Calculated properties

| Compound | Functional | Remark | Segregation energy from its most stable site in bulk Rh (negative if bound) [eV] |
|---|---|---|---|
| Ta diffusion along the Σ5 (210)[001] symmetric tilt grain boundary in fcc Rh | DFT-r2SCAN | this method missed its lab check | -0.10 |